First-principles data

According to r2SCAN, CoNiCu4Al4 in Cm, monoclinic has a minimum first-shell coordination distance d_min of Al of 2.296 Å and a distance from Al to its farthest first-shell neighbor of 3.030 Å.

According to r2SCAN, AlBiO3 in C2/m has a minimum first-shell coordination distance d_min of Al of 1.881 Å and a distance from Al to its farthest first-shell neighbor of 1.964 Å.